With r2SCAN+rVV10, we obtain for Mo₂GaC MAX phase (space group P6₃/mmc) a density of states within about 0.4 eV of the Fermi level of 0.547 states/eV per atom.
Calculations on W_Ta in tetragonal intermetallic TaNb₂Rh₃ (space group P4/mmm) (1 in 4) with r2SCAN+rVV10 yield a density of states within about 0.4 eV of the Fermi level of 0.744 states/eV per atom.
With DFT (PBEsol), we obtain for Se_N (next to 4 W) in trigonal tantalum tungsten nitride (TaWN₂) (space group P3m1) (6.25% Se) (remark: doubtful: the cells may differ in a second way, such as a distortion that only some of them made, so their differences needn't come from the stated change) a density of states within about 0.4 eV of the Fermi level of 0.398 states/eV per atom.
With hybrid DFT (HSE06), we obtain for a neutral Ba vacancy (next to 8 Ba, 3 Ga and 4 Ge) in Ba4Ga3Ge (space group Pmm2) (32-atom cell) a density of states within about 0.4 eV of the Fermi level of 0.664 states/eV per atom.
With r2SCAN+SOC, we obtain for La_In⁰ in tetragonal lanthanum indium silicide (La₂InSi₂) (space group P4/mbm) (30-atom cell) a density of states within about 0.4 eV of the Fermi level of 0.481 states/eV per atom.
Calculations on In substituting for Si in Sc2Co3Si (space group P63/mmc) (1 in 6) with MS-B86bl yield a density of states within about 0.4 eV of the Fermi level of 0.952 states/eV per atom.
With DFT (r2SCAN), we obtain for Nb substituting for Pt in fluorite-type PtSn2 (space group Fm-3m) (1 in 8) a density of states within about 0.4 eV of the Fermi level of 0.413 states/eV per atom.
Calculations on hexagonal intermetallic Ti₅In₃ (space group P6₃/mcm) with hybrid DFT (HSE06) yield a density of states within about 0.4 eV of the Fermi level of 0.739 states/eV per atom.
With hybrid DFT (HSE06), we obtain for monoclinic intermetallic Lu₄PdAuCu₂ (space group Pm) a density of states within about 0.4 eV of the Fermi level of 0.527 states/eV per atom and an energy of mixing from Lu2AuCu and Lu2PdCu in the Pmc21 structure of 1.312 meV/atom.
Calculations on N substituting for O (next to 3 Fe and 1 Zn) in Zn2VFe3O8 (space group R-3m) (1 in 16) with DFT (r2SCAN) yield a density of states within about 0.4 eV of the Fermi level of 0.373 states/eV per atom, a spin polarisation near the Fermi level of -21.93 %, a net spin moment of the cell of 31 μB and a largest spin moment on one atom of 3.969 μB.
With BLYP, we obtain for tetragonal intermetallic La₁₄AlSn (space group P4/mmm) a density of states within about 0.4 eV of the Fermi level of 1.397 states/eV per atom.
With optB86b-vdW, we obtain for Nb_Ti (12-fold site) in trigonal titanium arsenide (Ti₂As) (space group P31m) (1 in 18) a density of states within about 0.4 eV of the Fermi level of 0.952 states/eV per atom.
With HISS, we obtain for Pb_Bi in tetragonal intermetallic Sc₅SnBi₄ (space group I4/m) (1 in 12) a density of states within about 0.4 eV of the Fermi level of 0.263 states/eV per atom.
With DFT (r2SCAN), we obtain for trigonal TaMoCN (space group P3m1) a density of states within about 0.4 eV of the Fermi level of 0.301 states/eV per atom.
Calculations on rhombohedral intermetallic PtPd₃Ga₄ (space group R3) with GAM yield a density of states within about 0.4 eV of the Fermi level of 0.273 states/eV per atom.
Calculations on Cu_In⁰ (12-fold site) in tetragonal intermetallic YCuIn₅ (space group P4/mmm) (28-atom cell) with rMS-RPBEl yield a density of states within about 0.4 eV of the Fermi level of 0.426 states/eV per atom.
With DFT (PBEsol), we obtain for tetragonal strontium lanthanum cobalt oxide (SrLaCo₂O₅) (space group P4/mmm) a density of states within about 0.4 eV of the Fermi level of 0.750 states/eV per atom, a spin polarisation near the Fermi level of -55.67 % and a largest spin moment on one atom of 1.395 μB.
With hybrid DFT (HSE06), we obtain for Hᵢ⁰ in trigonal tantalum niobium molybdenum phosphide (TaNbMo₅P₇) (space group P3m1) (42-atom cell) a density of states within about 0.4 eV of the Fermi level of 0.347 states/eV per atom.
With rVV10, we obtain for Se_S⁰ in trigonal TaPtSSe₃ (space group P3m1) (24-atom cell) a density of states within about 0.4 eV of the Fermi level of 0.401 states/eV per atom.
Calculations on monoclinic Pt₄Ag₂Se₇S (space group C2) (far pair) with TM yield a density of states within about 0.4 eV of the Fermi level of 0.477 states/eV per atom.
Calculations on tetragonal intermetallic RuCoAl₂ (space group P4/mmm) with r2SCAN+rVV10 yield a density of states within about 0.4 eV of the Fermi level of 0.597 states/eV per atom.
Calculations on a neutral C vacancy in Hf2ZnC (space group P21/m) (32-atom cell) with DFT (PBEsol) yield a density of states within about 0.4 eV of the Fermi level of 0.490 states/eV per atom.
Calculations on V_As⁰ (4-fold site) in tetragonal lanthanum cobalt arsenide (LaCoAs₂) (space group I4/mmm) (32-atom cell) with DFT (r2SCAN) (remark: doubtful: the cells may differ in a second way, such as a distortion that only some of them made, so their differences needn't come from the stated change) yield a density of states within about 0.4 eV of the Fermi level of 0.499 states/eV per atom.
Calculations on V_Mo⁰ (next to 6 Nb and 2 Ta) in orthorhombic ordered Ta₀.₂₅Nb₀.₇₅Mo (space group Pmmm) (32-atom cell) with DFT (r2SCAN) yield a density of states within about 0.4 eV of the Fermi level of 0.770 states/eV per atom.
Calculations on v_V⁰ (next to 4 C and 2 N) in orthorhombic Hf₂V₂C₃N (space group Pmmm) (32-atom cell) with hybrid DFT (HSE06) yield a density of states within about 0.4 eV of the Fermi level of 0.349 states/eV per atom.
Calculations on a neutral Bi vacancy in Ge2BiGaTe5 (space group R3m) (36-atom cell) with DFT-LDA (remark: doubtful) yield a density of states within about 0.4 eV of the Fermi level of 0.477 states/eV per atom.
With DFT (r2SCAN), we obtain for Ca5Ge3O (space group Fmmm) a density of states within about 0.4 eV of the Fermi level of 0.521 states/eV per atom.
Calculations on rhombohedral intermetallic BaNiCu₂ (space group R-3m) with r2SCAN+rVV10 yield a density of states within about 0.4 eV of the Fermi level of 0.599 states/eV per atom.
With DFT (r2SCAN), we obtain for tetragonal intermetallic Ir₂Ni₃Pt₉Ag₂ (space group I4/mmm) (remark: doubtful) a density of states within about 0.4 eV of the Fermi level of 1.002 states/eV per atom and an energy of mixing from IrNi6Ag and IrPt6Ag in the P4/mmm structure of -59.26 meV/atom.
Calculations on Ti_Sc (8-fold site) in hexagonal scandium silicide (Sc₅Si₃) (space group P6₃/mcm) (1 in 30) with DFT (PBEsol) yield a density of states within about 0.4 eV of the Fermi level of 0.725 states/eV per atom.
Calculations on monoclinic Sn₃GeSi₁₀ (space group Cm) with HISS (remark: doubtful: the average over energy may be far from the value at the Fermi level itself, and can even change the other way) yield a density of states within about 0.4 eV of the Fermi level of 0.034 states/eV per atom.
Calculations on a neutral Y-on-V antisite in YV2Pd9 (space group P4/mmm) (24-atom cell) with DFT (PBEsol) yield a density of states within about 0.4 eV of the Fermi level of 0.618 states/eV per atom and a largest spin moment on one atom of 1.054 μB.